Compound	Symmetry	System	Method	Remark	Result
gas-phase Pt(C2H4)(CO)2⁺ production via e⁻ + Pt(C2H4)(CO)3 → Pt(C2H4)(CO)2⁺ + CO + 2e⁻	-	-	B2GP-PLYP-D3(BJ)//ωB97X-D3(BJ)	not checked against measurements	thermochemical threshold at 0 K 8.84 eV
clean Ru(0001) surface versus an a-HfO2 surface with 6.7 OH groups per nm²	-	initial uptake of (cyclopentadienyl)tris(dimethylamido)hafnium after the inhibitor bis(dimethylamino)dimethylsilane (100 Pa; a full layer wherever it stays), precursor supplied at 10 Pa	transition-state theory on rev-vdW-DF2//r²SCAN+rVV10 (no better than guessing on published processes)	this method missed its lab check on sticking probabilities; first steps on ideal surfaces, not a film's selectivity; one patch of a glass that a learned potential made; this approach missed its lab check on selectivity; uptake on HfO2 is rough; uptake on Ru(0001) may be too high	decadic logarithm of the uptake rate ratio r(Ru(0001))/r(HfO2) at 150 °C 13.4; decadic logarithm of the uptake rate ratio r(Ru(0001))/r(HfO2) at 250 °C 10.9; decadic logarithm of the uptake rate ratio r(Ru(0001))/r(HfO2) at 350 °C 9.2
amorphous HfO2 with 6.7 F per nm²	-	reaction Hf(CH3)2* + F* + Al(CH3)3(g) → Hf(CH3)3* + AlF(CH3)2(g) at a top Hf atom (originally bonded to 5 F and 1 O), 1.19 nm² cell	ωB97M-V//r²SCAN+rVV10	not checked against measurements; a state may be metastable; one patch of a glass that a learned potential made; the surface is metastable, as it has a lower form	ligand uptake energy (negative = exothermic) 0.59 eV
gaseous trimethyl(pyrrolidino)silane (SiMe3(NC4H8))	-	Si atom (bonded to N and 3 C), free gas-phase molecule	PBEsol ΔSCF on r²SCAN+rVV10 geometries	-	Si 2p3/2 photoelectron peak position on a vacuum-referenced binding-energy scale calibrated with one experimental line 105.70 eV; Si 2p3/2 XPS peak shift in binding energy, referenced to Si with 4 bonded H neighbours in SiH4 vapour -1.39 eV
layer of atomic N on the Ru(0001) surface	-	N areal density 10.5 atoms nm⁻²	rev-vdW-DF2	this method missed its lab check on pure metals; metastable, as a structure with two adatoms bonded lies lower	mean adsorption energy per N atom (N taken from gaseous NH3 minus 3/2 H2, negative if exothermic) 0.45 eV
low-density a-InGaZnO4 (ρ = 5.53 g/cm³)	-	O atom (bonded to 1 In, 2 Ga and 1 Zn; 3.01 Å from the defect) at interstitial H (charge -1; as H on metal; nearest metals Ga at 1.5 Å, Ga at 2.5 Å, Ga at 2.6 Å, Zn at 3.2 Å and Ga at 3.4 Å)	r²SCAN	such values missed their lab check; a learned potential made the glass; usually not the lowest form at this charge; includes a lasting rearrangement of the glass	C_Q(¹⁷O) 2.94 MHz; EFG asymmetry parameter η 0.75
single Mo adatom at a close-packed step on the Ta(110) surface	-	-	transition-state theory on PBEsol	the same calculation in r2SCAN+rVV10 missed its lab check on barriers	single-path hop rate of a step-attached adatom along the step foot at 25 °C 2000 s⁻¹; single-path hop rate of a step-attached adatom along the step foot at 100 °C 130000 s⁻¹; single-path hop rate of a step-attached adatom along the step foot at 250 °C 1.5e+07 s⁻¹; single-path hop rate of a step-attached adatom along the step foot at 400 °C 2.1e+08 s⁻¹
zinc-blende silicon carbide	-	Fe_Si defect, charge state -1, 5 unpaired electrons, free-carrier scattering neglected	HSE06 (partly with r²SCAN force constants) + T-matrix and Boltzmann transport	the same calculation in r2SCAN missed its lab check on dopants that give free carriers; the defect's scattering is probably a little low; leaves out scattering by the defect's spin or reorientation; may not be converged in the phonon mesh	lattice thermal conductivity at room temperature for a defect concentration of 1 × 10¹⁷ cm⁻³ 540 W m-1 K-1; phonon heat conductivity for 1 × 10¹⁸ defects per cubic centimetre at room temperature 526 W m-1 K-1; κL at room temperature with 1 × 10¹⁹ defects/cm³ 448 W m-1 K-1; phononic thermal conductivity at room temperature with 1 × 10²⁰ defects per cubic centimeter 271 W m-1 K-1; phonon thermal conductivity at room temperature and a defect density of 1 × 10²¹ cm⁻³ 127 W m-1 K-1
Y2CH2	P-3m1	r2SCAN structure	r²SCAN + Boltzmann transport with a constant relaxation time	this method missed its lab check on Hall coefficients for a constant mean free path; the mean Hall coefficient's sign depends on the scattering that is assumed	weak-field ordinary Hall coefficient at 295 K with the magnetic field along the a axis 75.5 ×10⁻¹⁰ m³/C; normal Hall coefficient at 295 K in a weak magnetic field parallel to c (negative for n-type conduction) 93.7 ×10⁻¹⁰ m³/C; directionally averaged low-field Hall coefficient R0 at T = 295 K 81.6 ×10⁻¹⁰ m³/C
transition state in the aqueous oxidation of the Si-H bond of SiH(SiH3)2-H (a cluster model of silicon) by H2O2 with HF	-	3 further explicit waters, etchant at 1 mol/L, its parts already together, one-step oxidation; at this point: Si-O forms, H-O forms, Si-H breaks, O-O breaks and 2 H transfers	ωB97M-V/SMD//B3LYP-D4	probably too high, as this functional overestimates saddles with a long O-O bond	Wiberg bond order between the central Si and the leaving H 0.60; intrinsic atomic orbital partial charge on the central silicon atom 0.26 e; IAO atomic charge on the departing H atom 0.01 e; Wiberg bond order (WBO) of the forming silicon–oxygen bond 0.13
Hg(C3H4N2)(H2O)5²⁺ (aq)	-	distorted octahedral, singlet, ligand bound by 1 ring N, protonated at ring N; ligand, in any protonation state: imidazole	ωB97M-V/SMD//B3LYP-D4 with no outer waters	-	Wiberg bond index between Hg and the ring N of the ligand 0.36; lowest Hg–OH2 Wiberg bond index 0.06; largest Hg–water Wiberg bond order 0.19
the gas-phase protolysis ScBr3 + HCl → ScBr2Cl + HBr	-	-	collision-limit rate theory on r²SCAN-D4//ωB97X-D3(BJ)	the same calculation in ωB97M-V missed its lab check on rates; no saddle was found, and the real rate may be far lower	upper bound on log10(k∞/cm³ molecule⁻¹ s⁻¹) at 100 °C -9.5; upper bound on log10(k∞/cm³ molecule⁻¹ s⁻¹) at 200 °C -9.5; upper bound on log10(k∞/cm³ molecule⁻¹ s⁻¹) at 300 °C -9.4; upper bound on log10(k∞/cm³ molecule⁻¹ s⁻¹) at 400 °C -9.4